DFT results

Crystal, Case, Method, Remark, Result
single Mn atom on freestanding pristine monolayer 1H-WS₂, "where it lands, in a periodic sheet of 81 atoms", HSE06+rVV10 on r2SCAN+rVV10 geometries, -, "HOMO energy relative to the vacuum level on the atom's side -4.03 eV; bottom empty electronic level, measured from the vacuum level on the side where the atom sits -3.69 eV"
lone Pb atom on a substrate-free pristine 1T-HfS₂ single layer, "where it lands, in a periodic sheet of 48 atoms", r2SCAN+rVV10, the spin state depends on the k-mesh, "HOMO energy relative to the vacuum level on the atom's side -4.42 eV; bottom empty electronic level, measured from the vacuum level on the side where the atom sits -4.32 eV"
isolated Hf atom on substrate-free 1H-MoS₂ single layer with a same-side S vacancy pair on nearest-neighbour sites of the upper face, "where it lands from above, in a periodic sheet of 79 atoms", HSE06+rVV10 on r2SCAN+rVV10 geometries, -, "HOMO energy relative to the vacuum level on the atom's side -5.86 eV; bottom empty electronic level, measured from the vacuum level on the side where the atom sits -4.40 eV"
one Y atom on free-standing monolayer 1T-PtS2 with one S vacancy in the upper face, "where it lands from above, in a periodic sheet of 47 atoms", HSE06+rVV10 on r2SCAN+rVV10 geometries, -, "HOMO energy relative to the vacuum level on the atom's side -5.68 eV; bottom empty electronic level, measured from the vacuum level on the side where the atom sits -5.14 eV"
"isolated Ti atom on suspended defect-free single-layer 2H-WSe₂, strained 6% biaxially in tension", "where it lands, in a periodic sheet of 81 atoms", HSE06+rVV10 on r2SCAN+rVV10 geometries, the spin state depends on the k-mesh, "HOMO energy relative to the vacuum level on the atom's side -4.24 eV; bottom empty electronic level, measured from the vacuum level on the side where the atom sits -3.81 eV"
"one In atom on free-standing monolayer h-BN with a 21.8° tilt boundary of pentagons and heptagons, with N-N bonds", "where it lands from above, in a periodic sheet of 96 atoms", r2SCAN+rVV10, "the cell has a second, opposite boundary", "HOMO energy relative to the vacuum level on the atom's side -5.10 eV; bottom empty electronic level, measured from the vacuum level on the side where the atom sits -3.30 eV"
isolated Mo atom on a suspended pristine InSe monolayer, "where it lands, in a periodic sheet of 64 atoms", r2SCAN+rVV10, -, "HOMO energy relative to the vacuum level on the atom's side -4.33 eV; bottom empty electronic level, measured from the vacuum level on the side where the atom sits -4.01 eV"
free-standing pristine monolayer h-BN, -, HSE06+rVV10 on r2SCAN+rVV10 geometries, -, vacuum-referenced HOMO energy -6.58 eV; LUMO energy relative to the vacuum level -1.03 eV
one Bi atom on free-standing monolayer 1H-MoS2 with one S vacancy in the upper face, "where it lands from above, in a periodic sheet of 80 atoms", HSE06+rVV10 on r2SCAN+rVV10 geometries, -, "HOMO energy relative to the vacuum level on the atom's side -6.00 eV; bottom empty electronic level, measured from the vacuum level on the side where the atom sits -5.31 eV"
"lone magnesium atom on a free-standing one-layer 1T-ZrS₂ membrane with two S vacancies, one in each face and as near each other as possible", "where it lands, in a periodic sheet of 46 atoms", r2SCAN+rVV10, the spin state depends on the k-mesh, "HOMO energy relative to the vacuum level on the atom's side -4.84 eV; bottom empty electronic level, measured from the vacuum level on the side where the atom sits -4.70 eV"
one Mn atom on free-standing intact monolayer h-BN under 4% biaxial tension, "where it lands, in a periodic sheet of 72 atoms", HSE06+rVV10 on r2SCAN+rVV10 geometries, -, "HOMO energy relative to the vacuum level on the atom's side -4.62 eV; bottom empty electronic level, measured from the vacuum level on the side where the atom sits -1.52 eV"
"one W atom on free-standing monolayer 1H-MoTe2 with two Te vacancies, one in each face and as close as they can be", "where it lands, in a periodic sheet of 61 atoms", r2SCAN+rVV10, -, "HOMO energy relative to the vacuum level on the atom's side -4.70 eV; bottom empty electronic level, measured from the vacuum level on the side where the atom sits -4.07 eV"
isolated Ir atom on a suspended pristine GaSe monolayer, "where it lands, in a periodic sheet of 64 atoms", r2SCAN+rVV10, -, "HOMO energy relative to the vacuum level on the atom's side -4.64 eV; bottom empty electronic level, measured from the vacuum level on the side where the atom sits -3.91 eV"
one Sb atom on free-standing 1L 1H-MoS₂ with a 21.8°-misoriented 5-7 tilt boundary with Mo-Mo bonds, "where it lands, in a periodic sheet of 120 atoms", r2SCAN+rVV10, "the cell has a second, opposite boundary", "HOMO energy relative to the vacuum level on the atom's side -5.34 eV; bottom empty electronic level, measured from the vacuum level on the side where the atom sits -5.08 eV"
one Ir atom on unsupported monolayer h-BN with a di-vacancy defect, "where it lands, in a periodic sheet of 70 atoms", HSE06+rVV10 on r2SCAN+rVV10 geometries, -, "HOMO energy relative to the vacuum level on the atom's side -5.57 eV; bottom empty electronic level, measured from the vacuum level on the side where the atom sits -3.77 eV"
one Al atom on a free-standing trigonal-prismatic (1H) WSe₂ monolayer lacking one Se atom in the upper face and the Se atom directly beneath it, "where it lands, in a periodic sheet of 79 atoms", r2SCAN+rVV10, -, "HOMO energy relative to the vacuum level on the atom's side -4.96 eV; bottom empty electronic level, measured from the vacuum level on the side where the atom sits -4.29 eV"
single Mn atom on freestanding pristine monolayer 1H-MoSe₂, "where it lands, in a periodic sheet of 81 atoms", r2SCAN+rVV10, -, "HOMO energy relative to the vacuum level on the atom's side -4.03 eV; bottom empty electronic level, measured from the vacuum level on the side where the atom sits -3.88 eV"
free-standing monolayer 1T-HfSe2 with one Se vacancy in the upper face, in a periodic sheet of 47 atoms, HSE06+rVV10 on r2SCAN+rVV10 geometries, -, highest filled level relative to the vacuum (upper face) -5.04 eV; lowest empty level relative to the vacuum (upper face) -4.71 eV
"free-standing monolayer h-BN with a four-atom hole (one N and its three neighbours) whose 6 rim atoms are O-substituted, plus one adsorbed Al atom", "where it lands, in a periodic sheet of 68 atoms", r2SCAN+rVV10, -, "HOMO energy relative to the vacuum level on the atom's side -2.52 eV; bottom empty electronic level, measured from the vacuum level on the side where the atom sits -1.57 eV"
free-standing monolayer 1T-SnS2 with one S vacancy in the upper face, in a periodic sheet of 47 atoms, r2SCAN+rVV10, -, highest filled level relative to the vacuum (upper face) -6.21 eV; lowest empty level relative to the vacuum (upper face) -5.10 eV
lone gold atom on a free-standing one-layer 1T-ZrS₂ membrane with one missing S atom in the top face, "where it lands from above, in a periodic sheet of 47 atoms", HSE06+rVV10 on r2SCAN+rVV10 geometries, the spin state depends on the k-mesh, "HOMO energy relative to the vacuum level on the atom's side -5.24 eV; bottom empty electronic level, measured from the vacuum level on the side where the atom sits -4.95 eV"
one Ag atom on a substrate-free 1H-WSe₂ single layer with an isolated Se vacancy in the upper atomic plane of Se, "where it lands from above, in a periodic sheet of 80 atoms", HSE06+rVV10 on r2SCAN+rVV10 geometries, -, "HOMO energy relative to the vacuum level on the atom's side -4.69 eV; bottom empty electronic level, measured from the vacuum level on the side where the atom sits -3.83 eV"
free-standing monolayer 1H-MoS2 with Nb in place of one Mo, in a periodic sheet of 81 atoms, r2SCAN+rVV10, -, vacuum-referenced HOMO energy -6.12 eV; LUMO energy relative to the vacuum level -5.98 eV
lone palladium atom on a free-standing one-layer 1T-HfSe₂ membrane with one missing Se atom in the top face, "where it lands from above, in a periodic sheet of 47 atoms", r2SCAN+rVV10, -, "HOMO energy relative to the vacuum level on the atom's side -5.95 eV; bottom empty electronic level, measured from the vacuum level on the side where the atom sits -4.84 eV"